| Formula | Theory | Remark | Result |
|---|---|---|---|
| amorphous AlLaO$_{3}$–GaN interface | r2SCAN with hybrid band edges | a learned potential made the glass; this method failed a lab check: barrier for electrons | conduction band offset ΔE$_{c}$ (positive if lower in GaN) 2.09 eV |
| C15 YNi$_{2}$(111) grown on antifluorite Li$_{2}$O(111) | r2SCAN+rVV10 | this method failed a lab check: work of separation | work of separation per unit area 1.28 J/m² |
| Fe(110) coating on LaScO$_{3}$(100) (orthorhombic perovskite structure) | r2SCAN+rVV10 with HSE06 band edges | - | barrier height Φ$_{Bn}$ 1.70 eV |
| hexagonal GaS(0001) grown on α-GaGeTe(0001) | r2SCAN+rVV10 | - | work of separation per unit area 0.203 J/m²; minimum atom–atom distance between film and substrate 3.77 Å; interface dipole Δ -0.00944 eV |
| ZrSSe on Mo0.5W0.5Se2 | HSE06 with r2SCAN's spin-orbit shift | - | calculated energy gap of Mo$_{0.5}$W$_{0.5}$Se$_{2}$ 1.76 eV; calculated energy gap of ZrSSe 1.38 eV |
| trigonal ZrS$_{2}$(0001) grown on orthorhombic Al$_{2}$TiO$_{5}$(010) | r2SCAN+rVV10 | - | work of separation per unit area 0.372 J/m²; minimum atom–atom distance between film and substrate 2.21 Å; interface dipole Δ 0.219 eV |
| Fm-3m Na2Te(110) on Fm-3m YN(100) | r2SCAN+rVV10 with HSE06 band edges | - | valence band offset ΔE$_{v}$ (positive if lower in YN) -0.632 eV; conduction band offset ΔE$_{c}$ (positive if lower in YN) 1.02 eV |
| cubic TiN(100)/trigonal Li$_{2}$ZrF$_{6}$(10-10) | r2SCAN+rVV10 with HSE06 band edges | this method failed a lab check: a barrier's change between two metals on one substrate | barrier height Φ$_{Bn}$ 1.10 eV; barrier height Φ$_{Bp}$ 7.89 eV |